* borosilicate glass with a 4:15 molar ratio of boron to silicon (model composition Si30B8O72), reaction Si-O + HF → Si-F + H-O of one molecule with one Si-O bond, for one 1.63 Å Si–O bond chosen for its low-energy transition state, attacked Si coordinated by 4 O, leaving O by 2 Si, Si–O–Si angle 133°: r²SCAN+rVV10 (remark: barely checked against measurements; the glass is a bond-switching model; probably about 0.2 eV too low, to judge by coupled cluster on molecules) E(TS) − E(free molecule) − E(empty glass) 0.54 eV, transition-state energy above the molecule's lowest state beside the bond 1.10 eV
* Zn(C2H4)(C2H5) + H2 abstraction channel of the gas-phase H + Zn(C2H5)2 reaction: ωB97X-D3(BJ) ΔS‡ (298 K, 1 bar, doublet path, vs. separated reactants) -86.6 J/(mol K), ΔZPE‡ (doublet, relative to separated reactants) -6.9 kJ/mol
* hydroxylated α-cristobalite SiO2(101) with 4.9 single silanols per nm², reaction O-Hf(OMe)3* → O-HfH(OMe)2* + H2C=O (β-hydride elimination; following O-H* + Hf(OMe)4 → O-Hf(OMe)3* + MeOH; the grafted Hf is bonded to one O and one OH of the surface), 1.63 nm² simulation cell: transition-state theory on RPBE//r²SCAN+rVV10 (remark: not checked against measurements; the products lie above the transition state; the saddle may be that of another motion) common logarithm of the reaction rate constant over the barrier (s⁻¹) at T = 100 °C -19.8, common logarithm of the reaction rate constant over the barrier (s⁻¹) at T = 200 °C -12.9, common logarithm of the reaction rate constant over the barrier (s⁻¹) at T = 300 °C -8.4, common logarithm of the reaction rate constant over the barrier (s⁻¹) at T = 400 °C -5.2
* beta-silicon nitride, Ag atom occupying a Si lattice site (Ag_Si), M_tot = 2 μ_B at q = -1, M_tot = 1 μ_B at q = -2: r2SCAN (remark: this method missed its lab check) E(2−/−) - E_VBM 1.52 eV, E_CBM - E(2−/−) 3.47 eV
* OH on N's site in free-standing monolayer h-BN: r²SCAN+rVV10 (remark: one charge is never the lowest in HSE06 (negative U); the conduction band edge is a weakly bound state; such values missed their lab check) E_CBM - E(+/2+) 6.00 eV, donor ionization energy (0/+) 5.73 eV
* 5-layer stack of WSe2 in AbA CaC BcB CbC BaB stacking, stacking sequence read from the bottom up, capital letters denote anions: rev-vdW-DF2 (remark: not checked against measurements) Ev vs. top-surface vacuum level -5.111 eV, CB edge position vs. top vacuum level -4.074 eV
* gaseous SiMe3(OtBu), name: (tert-butoxy)trimethylsilane: binary-encounter-Bethe (BEB) theory on Hartree-Fock orbitals with an ωB97M-V threshold (remark: not checked against measurements) k_ion (Maxwellian electrons, kBT = 2 eV) 3.2e-16 m³/s, k_ion (Maxwellian electrons, kBT = 3 eV) 3.2e-15 m³/s, k_ion (Maxwellian electrons, kBT = 5 eV) 2.4e-14 m³/s, k_ion (Maxwellian electrons, kBT = 10 eV) 1.4e-13 m³/s
* an isolated pair of neutral Cl and Lu atoms, lowest electronic state found, head-on collision, by centre-of-mass energy: scalar-relativistic r²SCAN (remark: not checked against measurements) apsis of the collision at 1 eV 1.730 Å, apsis of the collision at 3 eV 1.673 Å, apsis of the collision at 10 eV 1.537 Å, apsis of the collision at 30 eV 1.331 Å, apsis of the collision at 100 eV 1.053 Å, apsis of the collision at 300 eV 0.815 Å
* a Si vacancy near the interface of SiO2 on the polar faces of 4H-SiC, 5.8 Å into the 4H-SiC from interface 1, the Si face, (0001), of 4H-SiC against SiO2, at a site bonded to 4 C: HSE06 (remark: one site in one model; the defect moves or rebonds away from this site; this method missed its lab check) C-13 Fermi-contact coupling constant of the atom with the highest spin density, charge state +1 113.2 MHz
* Al3Ta (I4/mmm), Al-Ta divacancy, D022 structure: PBEsol (remark: the same calculation in r2SCAN missed its lab check on diffusion in compounds) effective defect formation energy in the stoichiometric compound at 300 °C 2.79 eV
* bixbyite indium oxide, C–C complex (C_O–C_O), charge +4, C1 symmetry, local vibrational mode: the highest of 6 found about its light atoms, shared by the defect's C and C: r2SCAN (remark: further local modes may be missing) mode localization (kinetic energy fraction) on the defect's C atom closest to O 0.66, mode kinetic energy fraction on the defect C closest to C 0.31, displacement angle θ from ⟨111⟩ (defect C nearest O) 18 deg
* one Al atom on a free-standing pristine PtS2 monolayer with the octahedral 1T structure, adsorbed state, 48-atom supercell of the sheet: HSE06+rVV10 on r²SCAN+rVV10 geometries HOMO energy relative to the vacuum level on the atom's side -5.01 eV, energy of the lowest unoccupied state referenced to the atom-side vacuum level -4.30 eV
* m-hafnium oxide, H atom occupying an O lattice site (H_O), 4e Wyckoff site with mixed coordination by hafnium (3) and oxygen (1), ⟨d⟩ = 2.19 Å over all neighbours: HSE06 nearest-neighbor H-Hf distance (charge state +1) 2.09 Å, hydrogen displacement from the lattice site in the +1 charge state 0.06 Å, nearest-neighbor H-Hf distance (charge state 0) 2.09 Å, hydrogen displacement from the lattice site in the 0 charge state 0.13 Å, nearest-neighbor H-Hf distance (charge state -1) 2.02 Å, hydrogen displacement from the lattice site in the -1 charge state 0.48 Å
* the reaction Al(CH3CH(CH2)CH3)(CH3)* → Al(CH3)* + CH3CH(CH2)CH3* on Al-terminated γ-TiAl(110): r²SCAN+rVV10//rev-vdW-DF2 (remark: the same calculation in rev-vdW-DF2 missed its lab check; no saddle, as the path falls straight to the products; the slab's lower magnetic state isn't used) energy of the highest point on the proposed path relative to the adsorbed reactant 0.07 eV
* zinc-blende boron phosphide, Si interstitial (Si_i), net charge +2 per defect, number density 1 x 10^20/cm^3, scattering by free charge carriers excluded: PBEsol (partly with r²SCAN force constants) + T-matrix and Boltzmann transport (remark: the same calculation in r2SCAN missed its lab check on dopants that give free carriers; from a small supercell, whose images affect the defect strongly; the force constants are rough) loss of lattice thermal conductivity (LTC) at 300 K 61 %, added lattice thermal resistivity Δ(1/κL) at 300 K 3.1 m K/kW
* wurtzite AlN (P63mc), Zn on Al's site next to a vacancy of N, in its lowest form at each charge: r2SCAN (remark: not checked against measurements) relaxation volume of the defect with charge +2, electron chemical potential at the VBM 10.3 Å³, trace of the relaxation volume tensor for q = +2, EF at the CBM 23.8 Å³, ∂E^f/∂ε_biax, (001) plane, tensile ε > 0, q = +2, EF = VBM -34 meV/%, strain sensitivity of the defect formation energy under [100] uniaxial tensile stress, signed minimum over orientations (q = +2, Fermi level at VBM) -26 meV/%, maximum strain derivative of the defect formation energy over orientations, uniaxial tension along [100], charge state +2, Fermi level at the VBM -5 meV/%
* gaseous [(AlMe2Cl)2]⁺, doublet, cation of: chlorodimethylaluminium dimer: ωB97X-D3(BJ) Al–Al separation 3.190 Å, shortest d(Al–C) 1.920 Å, shortest d(Al–Cl) 2.170 Å
* organosilicate glass (SiCOH) with CH3/Si = 1/3 (Si30C10O55H30 model), reaction Si-CH3 + HF → Si-F + CH4 of one molecule with one Si-CH3 bond, one bond selected for low ETS, r = 1.83 Å, θ(Si–C–X) = 109°/111°/113°, nearest neighbors of attacked Si: 3 O and 1 C, of leaving C: 3 H and 1 Si: PBE0-D3(BJ) on r²SCAN+rVV10 geometries (remark: barely checked against measurements; the glass is a bond-switching model; probably about 0.2 eV too low, to judge by coupled cluster on molecules) E(TS) − E(free molecule) − E(empty glass) 1.47 eV, transition-state energy above the molecule's lowest state beside the bond 1.69 eV
* a single Rh adatom at a B step (with a triangular microfacet), with Si in every second site of its edge, of Rh(111): transition-state theory on PBEsol (remark: the same calculation in r2SCAN+rVV10 missed its lab check on barriers; the added element's arrangement is assumed) k_terrace per path for hopping (T = 25 °C) 1.5e+09 s⁻¹, k_terrace per path for hopping (T = 100 °C) 6.4e+09 s⁻¹, k_terrace per path for hopping (T = 250 °C) 3.4e+10 s⁻¹, k_terrace per path for hopping (T = 400 °C) 8.7e+10 s⁻¹
* 0.5 ML O(3-fold hollow)/Mo(110)-(2×1), Si atom (bonded to 3 H and N; Si-N 1.75 Å) of intact adsorbed trisilylamine, θ = 0.89 nm⁻²: RPBE ΔSCF on r²SCAN+rVV10 geometries (remark: not checked against measurements; at best metastable, as a reacted form is lower) Si 2p3/2 binding energy shift relative to Si bonded to 3 H and N in gas-phase SiH3(NSi2H6), with the work function of the adsorbate-free surface added -0.89 eV
* rhombohedral perovskite lanthanum aluminate, vacancy–vacancy complex (V_O–V_La), charge -1, atom: O with 2 Al at 1.86 Å and 3 La at 2.54 to 2.65 Å, 2.7 Å from the defect: r²SCAN ΔSCF (remark: such values missed their lab check) O 1s core-electron binding energy shift (ΔCEBE) relative to the pristine lattice -0.33 eV, initial-state O 1s binding-energy shift with respect to the pristine crystal -0.43 eV, screening contribution to the O 1s binding-energy shift with respect to the pristine crystal 0.10 eV
* aqueous cleavage of the Sn-O bond of Sn(CH3)(OH)2-OSn(OH)2CH3 (a cluster model of a tin-oxo resist) by H2O2 (keeping its O-O bond), extra explicit waters: 3, etchant: 1 M, path: new group binds to the metal first: ωB97M-V/SMD//B3LYP-D4 (remark: this method missed its lab check; includes the metal's uptake of water; the metal may hold too few waters; forms with a further bridge, which can be much lower, were left out) G_rel of the reactant complex (RC) at 25 °C, with the infinitely separated reactants set to zero -4.2 kJ/mol, ΔG_TS1 vs. isolated reactants (Sn–O bond making plus 2 H transfers, T = 25 °C) 7.6 kJ/mol, relative free energy ΔG of IM1 at 25 °C (bond still intact, new ligand other than water at the metal centre, separated reactants taken as zero) -8.1 kJ/mol, Gibbs free energy change from the isolated reactants to the second transition state (involving 2 H transfers) at 25 °C 21.4 kJ/mol, relative free energy of the bond-intact second intermediate bearing a new non-aqua ligand on the metal (25 °C, sum of isolated reactants set to zero) 0.1 kJ/mol, relative Gibbs energy of TS3 (Sn-O scission, 25 °C, separated reactants = 0) 16.3 kJ/mol
* amorphous InGaZnO4 with 6.9 OH per nm², surface O atom (bonded to H and Ga, and to Ga of the adsorbate; donating an H bond to O; level with the adsorbate-free surface's top heavy atom) beside intact adsorbed GaMe3, coverage 0.86 per nm²: r²SCAN ΔSCF on r²SCAN+rVV10 geometries (remark: its lab check passed, but had no case like this; one small patch, and a learned potential made the glass; the surface is metastable, as it has a lower form; at best metastable, as a reacted form is lower) BE(O 1s) relative to E_vac of the surface prior to adsorption (single-line experimental calibration) 536.80 eV, binding energy offset of the oxygen 1s photoemission peak from the substrate's own peak 2.25 eV, O 1s XPS shift due to initial-state effects, measured from the substrate's own peak 0.95 eV, final-state contribution to the O 1s core-level shift relative to the substrate peak 1.30 eV
* clean GaAs(110) surface with an adsorbed Ag_4 cluster, prior to any reaction with the substrate: HSE06+D3(BJ)//r²SCAN+rVV10 (remark: the same calculation in r2SCAN+rVV10 missed its lab check; the flat form isn't level) energy of the heaped or upright form less the flat-lying form 1.22 eV
* α-PbO2-type TiO2 with 2 Ca for Ti and 2 O vacancies in 8 formula units, most stable of the configurations tested, unstressed: PBEsol (remark: the same calculation in r2SCAN+rVV10 missed its lab check; the rutile cell is probably only metastable; the rutile cell is partly reconstructed; the α-PbO2-type cell is probably only metastable; the α-PbO2-type cell is partly reconstructed; these methods wrongly put other TiO2 phases below rutile; the α-PbO2-type cell's phonons weren't tested) total energy referenced to the rutile polymorph -80.7 meV per formula unit
* the gas-phase reaction Hf(MeCp)(NEt2)3 → Hf(MeCp)(NEt2)2 + NEt2: a collision-limit estimate on PBE0-D3(BJ) (remark: not checked against measurements) log10 of an upper bound on the high-pressure rate constant in s⁻¹ at 200 °C -17.2, log10 of an upper bound on the high-pressure rate constant in s⁻¹ at 300 °C -10.5, log10 of an upper bound on the high-pressure rate constant in s⁻¹ at 400 °C -5.9
* hydrogenated amorphous silicon carbon nitride (SiCN:H) with 39 at.% H (model composition Si36N22C28H54), reaction Si-CH3 + HF → Si-F + CH4 of one molecule with one Si-CH3 bond, one representative site, d(Si–C) = 1.87 Å, attacked Si bound to 2 N + 2 C, leaving C to 3 H + 1 Si, ∠Si–C–X = 107°, 111°, 115°: rev-vdW-DF2 on r²SCAN+rVV10 geometries (remark: the same calculation in r2SCAN+rVV10 missed its lab check on reaction energies; the glass is a bond-switching model) E_products − E_reactants (free molecule and empty glass as reactants, byproduct removed to the gas phase) -1.58 eV
* product complex for the gas-phase silylation reaction Pt(CH2CHCH2)2 + SiH4 → Pt(CH2CHCH2)(SiH3) + CH3CHCH2, multiplicity = 1: ωB97X-D3(BJ) interatomic distance R(Pt-C) for the bond cleaved during the reaction 2.13 Å, bond order (Mayer) of the Pt–C bond broken on going from reactants to products 1.20, interatomic distance R(H-Si) for the bond cleaved during the reaction 2.91 Å, bond order (Mayer) of the H–Si bond broken on going from reactants to products 0.00, Pt–Si separation for the bond created by the reaction 2.35 Å, Pt-Si Mayer bond order (bond formed by the reaction) 0.89
* HfO2 (polar orthorhombic Pca2₁) doped with Mg on 3.12% of the cation sublattice and charge-balanced by vacancies on 1.56% of O sites, εxx = εyy = +1% referred to the polar phase's (001) plane, this phase's own lowest-energy orientation, one SQS realization, Hf31MgO63: LDA (remark: not checked against measurements) relative energy (polar Pca2_1 film = 0) -5.6 meV per formula unit
* Si (silicon), Pt interstitial (Pt_i), charge +1, spin 1/2, about C2h symmetry, nucleus: Si with 4 Si at 2.34 to 2.36 Å, 2.34 Å from the atom with the most spin, mean of 2 alike: HSE06 (remark: probably depends on the cell's size; the isotropic part lacks core polarization) eigenvalue of A(²⁹Si) closest to zero 2.70 MHz, ²⁹Si principal hyperfine coupling constant (intermediate in magnitude) 5.24 MHz, largest-magnitude principal value of the ²⁹Si hyperfine tensor 5.92 MHz
* the aqueous cleavage of the B-N bond of B(OH)2-NHSiH3 (a cluster model of SiBN) by HF2⁻, 3 further explicit waters, etchant at 1 mol/L, an alternative to the lowest path found, associative path: PBE0-D3(BJ)/SMD//B3LYP-D4 (remark: this method missed its lab check) overall free-energy barrier ΔG‡ (25 °C, largest climb from the reactants or any earlier minimum) 85.4 kJ/mol
* gaseous Mo(NH2)4, name: tetraamidomolybdenum: PBE0-D3(BJ)//ωB97X-D3(BJ) E(triplet) − E(singlet) 0.25 eV